Simulation summary

At the r2SCAN+U level, ScMoO2 (C2/c) shows a net magnetization of 0.00 μB/atom.
According to r2SCAN meta-GGA, CsNa2LaBi2 (Pmmn) has a net magnetization of 0.00 μB/atom.
According to r2SCAN meta-GGA, monoclinic Zr6Mn7 (C2/m, #12) (remark: the magnetic order is undecided) has a net magnetization of 0.53 μB/atom.
At the r2SCAN meta-GGA level, HfTi4As3 (Pnma) shows an enthalpy of formation of -0.98 eV per atom.
According to r2SCAN+rVV10, Ti2VMoTe5 (C2/m) has a net magnetization of 0.00 μB/atom.
According to r2SCAN meta-GGA, orthorhombic ZrNbWN5 (Pnma, #62) has an enthalpy of formation of -0.99 eV per atom.
According to r2SCANh, rhombohedral Na2Ga2Te3 (R32, #155) has a mean atomic volume of 30.4 Å3/atom.
According to r2SCAN meta-GGA, tetragonal Sc2HfNbSi2 (P-4m2, #115) has a crystallographic density Dx of 5.96 g/cc, an energy relative to the most stable decomposition products of 78 meV per atom, an E_coh of 5.70 eV per atom and an electronic DOS g(EF) of 0.59 per eV per atom.